| formula | system | method | remark | Al 2p3/2 core-level binding energy (CLBE, from the surface's pre-adsorption vacuum level, aligned to one measured peak) [eV] |
|---|---|---|---|---|
| a-Al<sub>2</sub>O<sub>3</sub> with OH coverage of 7.2 nm⁻² | surface Al atom (bonded to 5 O, and to F of the adsorbate; 2.0 Å below the adsorbate-free surface's top heavy atom) beside intact adsorbed TaF5, at a coverage of 0.90/nm² | HSE06 ΔSCF on r2SCAN+rVV10 geometries | its lab check passed, but had no case like this; one small patch, and a learned potential made the glass; the surface is metastable, as it has a lower form; its calibration, in a metal, may not carry over; a bond of the surface opens | 79.68 |